Calculated properties

a 3-atom In cluster on bare TiN(111), ending in Ti, lowest form found, unreacted with the surface; r2SCAN+rVV10 (remark: this method missed its lab check; the program warned about an electronic state; the slab's magnetism may be an artefact); energy to remove one atom from the cluster as an isolated adatom 0.41 eV